Computed values

HSE06 on r2SCAN geometries predicts that a Ga atom (bonded to 5 O; 3.14 Å from the defect) at interstitial H (charge +1; as a hydroxyl; nearest metals Ga at 2.4 Å, Zn at 2.6 Å, Ga at 2.6 Å, In at 2.7 Å and In at 2.7 Å) in InGaZnO₄ quenched into the amorphous state at 270 K ps⁻¹ (remark: such values missed their lab check; a learned potential made the glass) has a gallium-71 quadrupolar coupling C_Q of 17.1 MHz.